Q: What does r2SCAN+rVV10 give for TaO₂(100) [P4₂/mnm] covered by Nb₃Te(111) [Pm3̄n]?
A: The work of separation is 2.01 J/m², the shortest distance across is 2.04 Å and the contact potential is -0.96 eV.